Calculated properties

When Mn₂ZnCoGe₂ (#187) is calculated with AM05, the E_form is -0.03 eV/atom.
We ran PET-OMAD-S (machine-learned potential) on GaP (#166) and found that its E_form is -0.28 eV/atom. Experiment gives GaP (sphalerite, F-43m) a formation enthalpy of -24.4 kcal/mol (298 K, dissociation pressure).
We ran r2SCAN on SiO₂ (#141) and found that its E_form is -2.85 eV/atom. In the lab, SiO2 (phase not stated) shows a formation enthalpy of -910.9 kJ/mol (298 K).
When CdSnO₂ (#129) is calculated with PBE+D3(BJ), the E_form is -1.05 eV/atom.